First-principles data

Crystal	Space group	Method	Remark	Alloy formation enthalpy from the C2/m parent compounds LiNbO3 and LiTaO3 [meV per atom]
Li2NbO6Ta	C2, No. 5	PBE	doubtful: it includes the strain energy of another functional's geometry	0.767